First-principles data

Within DFT (PBEsol), the TiS(21-30) surface [P6₃/mmc, #194] is found to have a surface energy of 1.46 J/m2.